Crystal	Symmetry	System	experimental value	Functional	Result
TaNb2CN2	C2	-	-	DFT (PBEsol)	lattice constant a 6.422 Å; lattice constant b 5.128 Å; lattice constant c 4.114 Å; density 10.40 g/cm³; mean distance to the nearest neighbour 2.221 Å; β of the conventional cell 106.4 °
Cs2LiInCl6	P4/mmm	biaxial ε_∥ = -0.8%, (001) plane	-	DFT (PBEsol)	lattice constant a 5.099 Å; lattice constant c 10.63 Å; density 3.606 g/cm³; mean distance to the nearest neighbour 2.681 Å; shortest distance from In to its first shell of neighbours 2.412 Å; longest distance from In to its first shell of neighbours 2.550 Å
bromellite (BeO)	-	biaxial ε_∥ = +2.4%, (0001) plane	unstrained BeO (P63mc): density = 2.9 g/cm³ (ceramic, 99.5% BeO); unstrained BeO (wurtzite, P63mc): a = 2.698, c = 4.376 Å	DFT (PBE)	lattice constant a 2.779 Å; lattice constant c 4.368 Å; density 2.844 g/cm³; mean distance to the nearest neighbour 1.662 Å; shortest distance from O to its first shell of neighbours 1.662 Å; longest distance from O to its first shell of neighbours 1.687 Å
Li2CaCoF7	Ima2	-	-	PBE+U	lattice constant a 10.33 Å; lattice constant b 6.635 Å; lattice constant c 7.799 Å
ZnTe	F-43m	-	a = 6.09 Å (zincblende, 300 K), density = 5.636 g/cm³ (zincblende)	DFT (PBEsol)	lattice constant a 6.072 Å; density 5.726 g/cm³; mean distance to the nearest neighbour 2.629 Å
Sn3Si7	R3m	-	-	DFT (r2SCAN)	lattice constant a 4.089 Å; lattice constant c 50.28 Å; density 3.782 g/cm³; mean distance to the nearest neighbour 2.449 Å; shortest distance from Sn to its first shell of neighbours 2.543 Å; longest distance from Sn to its first shell of neighbours 2.610 Å
Zr2SnSiO8	I-4m2	+2% biaxial strain in the (001) plane	-	DFT (PBE)	lattice constant a 6.939 Å; lattice constant c 6.357 Å; density 4.961 g/cm³; mean distance to the nearest neighbour 1.866 Å; shortest distance from Sn to its first shell of neighbours 1.944 Å; longest distance from Sn to its first shell of neighbours 1.944 Å
GeBiSbTe4	-	two-dimensional structure, uniaxial ε = -1.5% along the shortest lattice translation	-	DFT (PBEsol)	lattice constant a 4.164 Å; lattice constant b 7.360 Å; mean distance to the nearest neighbour 2.947 Å; height between the outermost atoms 11.10 Å; shortest distance from Te to its first shell of neighbours 2.790 Å; longest distance from Te to its first shell of neighbours 3.216 Å
LiLaBi2	P4/nmm	uniaxial [110] strain of -1.5%	-	DFT (r2SCAN)	lattice constant a 4.472 Å; lattice constant c 11.43 Å; density 8.198 g/cm³; mean distance to the nearest neighbour 3.063 Å; shortest distance from Li to its first shell of neighbours 2.881 Å; longest distance from Li to its first shell of neighbours 3.729 Å
PbSnO3	I4/m	biaxial ε_∥ = -2%, (001) plane	unstrained PbSnO3 (phase not stated): density = 8.1 g/cm³	DFT (PBEsol)	lattice constant a 12.93 Å; lattice constant c 3.964 Å; density 7.494 g/cm³; mean distance to the nearest neighbour 2.037 Å; shortest distance from Sn to its first shell of neighbours 1.953 Å; longest distance from Sn to its first shell of neighbours 2.199 Å
cubic PbHfO3	Pm-3m	started as Pm-3m	-	DFT (PBE)	lattice constant a 4.153 Å; density 10.06 g/cm³; mean distance to the nearest neighbour 2.248 Å; shortest distance from Pb to another atom 2.936 Å
Mo2Se3Te	P3m1	uniaxial [11-20] strain of -1.2%	-	PBE+D3(BJ)	lattice constant a 3.327 Å; lattice constant c 12.99 Å; density 7.473 g/cm³; mean distance to the nearest neighbour 2.557 Å; shortest distance from Mo to its first shell of neighbours 2.522 Å; longest distance from Mo to its first shell of neighbours 2.707 Å
WSSe	Cm	-	-	PBE+D3(BJ)	lattice constant a 12.68 Å; lattice constant b 3.220 Å; lattice constant c 5.572 Å; density 8.723 g/cm³; mean distance to the nearest neighbour 2.447 Å; β of the conventional cell 99.17 °
SnSi7C8	Pm	-	-	DFT (PBE)	lattice constant a 5.471 Å; lattice constant b 3.152 Å; lattice constant c 10.36 Å; density 3.826 g/cm³; mean distance to the nearest neighbour 1.904 Å; β of the conventional cell 90.00 °
Ca3Ag3P2As	P-6	-	-	DFT (PBEsol)	lattice constant a 6.987 Å; lattice constant c 4.173 Å; density 5.465 g/cm³; mean distance to the nearest neighbour 2.734 Å; shortest distance from Ag to its first shell of neighbours 2.641 Å; longest distance from Ag to its first shell of neighbours 3.308 Å
perovskite KZnF3	-	-	a = 4.06 Å (perovskite, cubic or pseudocubic cell), density = 4.02 g/cm³ (perovskite)	DFT (r2SCAN)	lattice constant a 4.050 Å; density 4.037 g/cm³; mean distance to the nearest neighbour 2.193 Å; shortest distance from Zn to its first shell of neighbours 2.025 Å; longest distance from Zn to its first shell of neighbours 2.025 Å
TiWAl	P-6m2	-	-	DFT (PBEsol)	lattice constant a 4.495 Å; lattice constant c 2.664 Å; density 9.215 g/cm³; mean distance to the nearest neighbour 2.618 Å
Sc2GaN3	I4/mmm	uniaxial [001] strain of -1.2%	-	DFT (PBEsol)	lattice constant a 3.137 Å; lattice constant c 12.99 Å; density 5.236 g/cm³; mean distance to the nearest neighbour 2.126 Å; shortest distance from N to its first shell of neighbours 2.124 Å; longest distance from N to its first shell of neighbours 2.246 Å
InGa5N6	Cm	-1.5% biaxial strain in the (001) plane	-	DFT (PBEsol)	lattice constant a 11.78 Å; lattice constant b 3.184 Å; lattice constant c 7.805 Å; density 6.433 g/cm³; mean distance to the nearest neighbour 1.947 Å; shortest distance from N to its first shell of neighbours 1.905 Å
ZnAl6SiN8	Pm	+1.5% biaxial strain in the (010) plane	-	DFT (PBE)	lattice constant a 5.099 Å; lattice constant b 6.241 Å; lattice constant c 5.466 Å; density 3.507 g/cm³; mean distance to the nearest neighbour 1.856 Å; shortest distance from Zn to its first shell of neighbours 2.055 Å
Pb4SnSe4Te	R3m	-	-	rev-vdW-DF2	lattice constant a 4.391 Å; lattice constant c 53.76 Å; density 7.720 g/cm³; mean distance to the nearest neighbour 3.081 Å; shortest distance from Pb to its first shell of neighbours 3.082 Å; longest distance from Pb to its first shell of neighbours 3.230 Å
Ru2Co3Cu5	P-6m2	-	-	DFT (PBE)	lattice constant a 2.605 Å; lattice constant c 20.70 Å; density 9.512 g/cm³; mean distance to the nearest neighbour 2.550 Å; shortest distance from Cu to its first shell of neighbours 2.560 Å; longest distance from Cu to its first shell of neighbours 2.605 Å
Ga4N3Cl3	-	two-dimensional structure, uniaxial ε = -1% along the shortest lattice translation	-	DFT (LDA)	lattice constant a 3.194 Å; lattice constant b 16.14 Å; mean distance to the nearest neighbour 1.940 Å; height between the outermost atoms 5.532 Å; shortest distance from Cl to its first shell of neighbours 2.105 Å; longest distance from Cl to its first shell of neighbours 2.274 Å
AuCuSn2	Pnnm	biaxial ε_∥ = -1.5%, (100) plane	-	DFT (PBE)	lattice constant a 5.392 Å; lattice constant b 7.300 Å; lattice constant c 4.323 Å; density 9.717 g/cm³; mean distance to the nearest neighbour 2.723 Å; shortest distance from Au to its first shell of neighbours 2.696 Å